DFT results

With PBEsol+DMFT, we obtain for PdAlTe4 [C2/m] (-1.6% biaxial strain in the (001) plane) a largest lasting moment of a d shell in the paramagnet of 0.016 μB, a largest instantaneous moment of a d shell of 0.819 μB and a mass enhancement of the quasiparticles of 1.005. Calculations on TaNbAsN [Pmm2] with PBEsol+DMFT yield a largest lasting moment of a d shell in the paramagnet of 0.048 μB, a largest instantaneous moment of a d shell of 1.718 μB and a mass enhancement of the quasiparticles of 1.048. Calculations on NiPtH6 [R-3] with PBEsol+DMFT yield a largest lasting moment of a d shell in the paramagnet of 0.075 μB, a largest instantaneous moment of a d shell of 0.950 μB and a mass enhancement of the quasiparticles of 1.168. Calculations on L12 TiIr3 [Pm-3m] (-1% biaxial strain in the (001) plane) with PBEsol+DMFT yield a largest lasting moment of a d shell in the paramagnet of 0.056 μB, a largest instantaneous moment of a d shell of 1.565 μB and a mass enhancement of the quasiparticles of 1.016. With PBEsol+DMFT, we obtain for PtPd2Al [P4/mmm] (on the lattice of PtPd2In) a largest lasting moment of a d shell in the paramagnet of 0.035 μB, a largest instantaneous moment of a d shell of 0.731 μB and a mass enhancement of the quasiparticles of 1.039. With PBEsol+DMFT, we obtain for AgNiGaAl [P4mm] a largest lasting moment of a d shell in the paramagnet of 0.033 μB, a largest instantaneous moment of a d shell of 0.937 μB and a mass enhancement of the quasiparticles of 1.075. With PBEsol+DMFT, we obtain for Mo2ZrS3Te3 [P3m1] a largest lasting moment of a d shell in the paramagnet of 0.760 μB, a largest instantaneous moment of a d shell of 2.017 μB and a mass enhancement of the quasiparticles of 1.337. Calculations on Mg2VTaN4 [P2/m] (on the lattice of Mg2TiTaN4) with PBEsol+DMFT yield a largest lasting moment of a d shell in the paramagnet of 1.480 μB, a largest instantaneous moment of a d shell of 2.069 μB and a mass enhancement of the quasiparticles of 3.412. Calculations on HfFe5 [F-43m] (+1.2% uniaxial strain along [110]) with PBEsol+DMFT yield a largest lasting moment of a d shell in the paramagnet of 2.514 μB and a largest instantaneous moment of a d shell of 2.756 μB. Calculations on Mg2Mn3O8 [P63mc] with PBEsol+DMFT yield a largest lasting moment of a d shell in the paramagnet of 2.946 μB and a largest instantaneous moment of a d shell of 3.144 μB. Calculations on MgCrTeO6 [P312] with PBEsol+DMFT yield a largest lasting moment of a d shell in the paramagnet of 1.950 μB and a largest instantaneous moment of a d shell of 2.304 μB. With PBEsol+DMFT, we obtain for TaNbZn [P4/nmm] a largest lasting moment of a d shell in the paramagnet of 0.048 μB, a largest instantaneous moment of a d shell of 1.721 μB and a mass enhancement of the quasiparticles of 1.031. Calculations on LaNi3Si [P4mm] with PBEsol+DMFT yield a largest lasting moment of a d shell in the paramagnet of 0.101 μB, a largest instantaneous moment of a d shell of 0.993 μB and a mass enhancement of the quasiparticles of 1.320. With PBEsol+DMFT, we obtain for Mn [R-3m] a largest lasting moment of a d shell in the paramagnet of 0.516 μB, a largest instantaneous moment of a d shell of 2.084 μB and a mass enhancement of the quasiparticles of 1.605. With PBEsol+DMFT, we obtain for Ta6Cr2FeCo3 [Immm] a largest lasting moment of a d shell in the paramagnet of 0.770 μB, a largest instantaneous moment of a d shell of 1.837 μB and a mass enhancement of the quasiparticles of 1.964. With PBEsol+DMFT, we obtain for RhP [Pnma] a largest lasting moment of a d shell in the paramagnet of 0.056 μB, a largest instantaneous moment of a d shell of 1.196 μB and a mass enhancement of the quasiparticles of 1.072. With PBEsol+DMFT, we obtain for MgTi5 [P-6m2] (at 15 GPa) a largest lasting moment of a d shell in the paramagnet of 0.131 μB, a largest instantaneous moment of a d shell of 1.714 μB and a mass enhancement of the quasiparticles of 1.173. Calculations on Y2Pt3PdSi2 [P3m1] (on the lattice of Y2Pt3PdGa2) with PBEsol+DMFT yield a largest lasting moment of a d shell in the paramagnet of 0.008 μB, a largest instantaneous moment of a d shell of 0.749 μB and a mass enhancement of the quasiparticles of 1.002. With PBEsol+DMFT, we obtain for TaMo2S5Se [P3m1] a largest lasting moment of a d shell in the paramagnet of 0.000 μB, a largest instantaneous moment of a d shell of 1.756 μB and a mass enhancement of the quasiparticles of 1.010. With PBEsol+DMFT, we obtain for CdZrNi2 [P4/mmm] a largest lasting moment of a d shell in the paramagnet of 0.068 μB, a largest instantaneous moment of a d shell of 0.997 μB and a mass enhancement of the quasiparticles of 1.218. Calculations on VHfS3Se [P3m1] with PBEsol+DMFT yield a largest lasting moment of a d shell in the paramagnet of 0.898 μB, a largest instantaneous moment of a d shell of 1.949 μB and a mass enhancement of the quasiparticles of 1.854. Calculations on VSi2 [Cmcm] with PBEsol+DMFT yield a largest lasting moment of a d shell in the paramagnet of 0.221 μB, a largest instantaneous moment of a d shell of 1.824 μB and a mass enhancement of the quasiparticles of 1.217. With PBEsol+DMFT, we obtain for Mo6As5P [P-62m] a largest lasting moment of a d shell in the paramagnet of 0.076 μB, a largest instantaneous moment of a d shell of 1.744 μB and a mass enhancement of the quasiparticles of 1.107. With PBEsol+DMFT, we obtain for LuRuIn5 [P4/mmm] a largest lasting moment of a d shell in the paramagnet of 0.097 μB, a largest instantaneous moment of a d shell of 1.441 μB and a mass enhancement of the quasiparticles of 1.077.